At the PBEsol+SOC level, NiPtGe in F-43m (keeping the PdPtGe lattice) shows a density of states within about 0.2 eV of the Fermi level of 0.656 states/eV per atom and a largest spin moment on one atom of 0.001 μB.